DFT results

V2Mn4Al3 in P-3m1, no. 164 / r2SCAN (remark: metallic, and in good metals electrons carry most of the heat) / ratio of bulk modulus to shear modulus 1.59 / longitudinal wave speed cL 5.98 km/s / vt 3.50 km/s / vm 3.88 km/s / ΘD 479 K / lower limit of lattice thermal conductivity 1.2 W m⁻¹ K⁻¹
Sr2UMoO6 in P21/c, no. 14 / r2SCAN+U shifted to the HSE06 gap / long-wavelength index of refraction 2.18 / electronic contribution to the dielectric constant 4.75 / real part of the complex refractive index at 589 nm 2.31 / zero-frequency electronic birefringence Δn(0) 0.009 / birefringence (λ = 589 nm) 0.010 / absorption threshold for vertical transitions at α = 1 μm⁻¹ 2.71 eV
LiCrCl4 in Imma, no. 74 / HSE06 / largest magnitude of the magnetisation integrated over one Cr-centred atomic sphere 2.76 μ_B
BaCoPuO6 in P-31c / HSE06 / calculated electronic band gap 2.49 eV
FrCOF3 in P21/c, no. 14 / r2SCAN / formation energy per atom -2.12 eV/atom
In2SnBr2Cl2 in C2/m, no. 12 / r2SCAN+rVV10 / CBM effective mass 0.55 m0
ScPd5Sn in P4/mmm, no. 123 / r2SCAN / ε′(633 nm) -0.66 / optical dielectric constant (imaginary part, 633 nm) 33
SrCa2Sn4 in C2/c, no. 15 / r2SCAN / mean Sr Bader volume 21.9 Å³ / mean Ca Bader volume 16.1 Å³ / mean Sn Bader volume 40.0 Å³
Ca2Pt2Bi3 in C2/m / r2SCAN+rVV10 / second-order elastic constant C46 -5.3 GPa
C19H13ClO2 in P21, no. 4 / HSE06 / calculated electronic band gap 3.43 eV
Hf2Ti3N4 in P-3m1, no. 164 / r2SCAN / density of states at the Fermi energy 0.37 per eV per atom
K2La2PaS6 in C2/m / r2SCAN+rVV10 / formation energy per atom -2.10 eV/atom